1. C$_{13}$H$_{17}$NOS in No. 2: r2SCAN+rVV10 heat of formation -0.1 eV atom⁻¹